Q: What does DFT-HSE06 give for Lu on Hf's site next to a vacancy of O in monoclinic HfO2 in P21/c (charge 0, spin 1/2, on the O site with 3 Hf at a mean 2.08 Å, about C1 symmetry)?
A: The total spin population on the Hf atoms is 0.52 electrons, the total spin population on the Lu atoms is 0.15 electrons and the total spin population on the O atoms is 0.33 electrons.

Q: What does DFT-HSE06 give for Y on Zr's site next to a vacancy of O in HfZrO4 in Pc (polar orthorhombic phase, Hf and Zr in alternate (001) planes, charge 0, spin 1/2, on the O site with 1 Hf and 2 Zr at a mean 2.11 Å, about C1 symmetry)?
A: The total spin population on the Hf atoms is 0.26 electrons, the total spin population on the O atoms is 0.35 electrons, the total spin population on the Y atoms is 0.20 electrons and the total spin population on the Zr atoms is 0.19 electrons.